First-principles data

Ti5Ge3 in P6_3/mcm
functional: PBEsol with the coupling to phonons
Sommerfeld coefficient γ: 12.06 mJ/(mol K²)

Ga2Ni2Y in P4/nmm
functional: r2SCAN+rVV10
formation energy: -0.6 eV per atom

double perovskite MnMgLa2O6, temperature: 300, grain: 20
functional: Boltzmann equation in r2SCAN+U
mean width of the phonons, as a share of their frequency, at 300 K by the Boltzmann equation in r2SCAN+U: 2.39 %
share of the lattice thermal conductivity that is tunnelling between modes at 300 K by the Boltzmann equation in r2SCAN+U: 11.82 %

Bi10Se3 in R-3m
functional: r2SCAN+rVV10
net magnetic moment: 0.0 μB per atom

Al4GaSb5 in Imm2
functional: HSE
lattice thermal conductivity along a at 300 K by the Boltzmann equation in HSE06: 44.79 W/(m K)
lattice thermal conductivity along b at 300 K by the Boltzmann equation in HSE06: 33.96 W/(m K)
lattice thermal conductivity along c at 300 K by the Boltzmann equation in HSE06: 39.25 W/(m K)
free path beyond which half of the heat is carried at 300 K by the Boltzmann equation in HSE06: 775.9 nm
mean lattice thermal conductivity with one isotope of each element at 300 K by the Boltzmann equation in HSE06: 40.18 W/(m K)
share of the heat-carrying phonons' scattering that is by four-phonon collisions at 300 K by the Boltzmann equation in HSE06: 15.0 %

CuYTe2 in P3m1, temperature: 300
functional: r2SCAN+rVV10
lattice thermal conductivity along c at 300 K by the Boltzmann equation in r2SCAN: 3.33 W/(m K)

Ba2CoGe2O7 in P-421m
functional: r2SCAN+U+rVV10
formation energy: -2.4 eV per atom

LaRhIn5 in P4/mmm
functional: r2SCAN, with independent particles
film's extinction coefficient k at 193 nm: 2.24
film's refractive index n at 193 nm: 1.16

Fe32O35 in P1
functional: r2SCAN+U
shear modulus: 56 GPa
Young's modulus: 149 GPa

Y2NS in R-3m
functional: Boltzmann equation in the hybrid HSE06
remark: without scattering by electrons; metallic, and in good metals electrons carry most of the heat; the lattice part leaves out scattering by electrons, so may be too high
ratio of the best direction's lattice thermal conductivity to the worst's at 300 K by the Boltzmann equation in HSE06: 1.00
lattice thermal conductivity in HSE06 at 300 K in the worst direction: 17.4 W/(m K)
mean lattice thermal conductivity at 300 K by the Boltzmann equation in HSE06: 17.49 W/(m K)

β-MoZnO4
functional: r2SCAN+rVV10
shear modulus: 45 GPa
Young's modulus: 123 GPa

In4HgTe2Se in P2/m
functional: HSEsol
density: 7.63 g/cm³
energy above competing phases: 77 meV/atom